compound	space group	system	method	result
SnMgGe2O7	C2	-	r²SCAN	theoretical Eg (direct) 3.439 eV
CuGe3Te4	Cmmm	+0.8% uniaxial strain along [001]	CHGNet 0.3.0 (machine-learned potential)	energy difference ΔE with respect to the unstrained lattice 0.102 meV/atom; σ (uniaxial, tension positive) 0.163 GPa